Compound; Space group; System; Theory; Remark; Result
Cu; Fm3̄m; substitutional P on the Cu site at the (111) intrinsic stacking fault; PBEsol on r2SCAN geometries; not checked against measurements; E_seg at the site nearest the fault plane, negative for binding -0.138 eV
(001)-oriented polar orthorhombic Hf₀.₅Zr₀.₅O₂ (space group Pca2_1) between short-circuited (0001)-oriented zirconium electrodes; -; d = 8 cation planes, ordered cation sublattice, hcp Zr strained to be commensurate with the film, one domain, abrupt junctions, P referred to the cubic fluorite parent phase; HSE06 band edges on the r2SCAN+rVV10 line-up; "this method missed its lab check; the electrode is strained by up to 6.6%; an electrode reconstructed"; "electron injection barrier at the electrode from which the polarization points away 1.32 eV; Φn (P pointing toward the interface) 1.76 eV; hole barrier height for polarization directed away from the interface 4.45 eV; hole barrier Φh at the interface with positive bound polarization charge 4.00 eV"
atomic F on the unpassivated (001) facet of m-WO₃; -; coverage of 0.92 × 10¹⁴ cm⁻²; r2SCAN+rVV10; "not checked against measurements; a self-trapped state could be lower; the gap nearly closes, so it's sensitive to the cell and method"; "Ead (negative values indicate attraction to the surface) -1.69 eV; adsorption energy referenced to half a gas-phase F₂ molecule -0.83 eV"
*CH₃CH(CH₃)N + *O → *CH₃C(CH₃)N + *OH on Ni(111); -; -; rev-vdW-DF2; -; "TS C···H distance (bond cleavage) 1.42 Å; H-O bond length in the transition state (forming bond) 1.23 Å; absolute value of the transition-state imaginary frequency, frozen slab 1586 1/cm; q_Bader(ads) at the TS -1.16 e; E_ZPE(TS) − E_ZPE(IS) -0.18 eV"
surface reaction ScCl₂(ads) → ScCl(ads) + Cl(ads) on ScSi(010) with mixed Sc/Si termination (c < a < b); -; -; RPBE//rev-vdW-DF2; "the program warned about an electronic state; no saddle was found on the path"; peak energy of the proposed reaction pathway with respect to the adsorbed reactant 0.93 eV
SrAg₂Si₂; I4/mmm; r2SCAN-relaxed structure; r2SCAN + Boltzmann transport with a constant relaxation time; "this method missed its lab check on Hall coefficients for a constant mean free path; a component's sign depends on the scattering that is assumed"; "low-field ordinary Hall constant at 295 K for a field applied along the a direction (positive if hole-like) -0.905 ×10⁻¹⁰ m³/C; RH (ordinary, B → 0, B ∥ c, T = 295 K, negative if electron-like) -0.325 ×10⁻¹⁰ m³/C; low-field ordinary Hall constant at 295 K, averaged over field directions (positive if hole-like) -0.712 ×10⁻¹⁰ m³/C"
pseudomorphic Re on bare WC(0001), ending in W; -; -; r2SCAN+rVV10; this method missed its lab check on wetting; "differential formation energy per atom of monolayer 1, unstrained bulk metal reference (wetting if negative) 0.48 eV; layer 2 addition energy per atom, relative to the equilibrium bulk metal -0.26 eV; layer 3 addition energy per atom, relative to the equilibrium bulk metal 0.33 eV; formation energy of the first monolayer per unit area, from the bulk metal and the bare substrate 1.06 J m⁻²; binding energy per atom of the first monolayer relative to free atoms (positive = bound) 7.48 eV"
Ag ad-cluster of 6 atoms on Ti(0001); -; energetically best arrangement flat on the substrate; DFT-PBEsol; "the program warned about an electronic state; the slab's magnetism may be an artefact"; "shortest Ag-Ag distance in the cluster 2.90 Å; closest contact with a surface Ti atom 2.71 Å; net spin magnetisation of the cluster by Hirshfeld partitioning 0.0 Bohr magnetons; adhesion energy relative to the free cluster frozen in its supported geometry (positive = bound) 11.42 eV"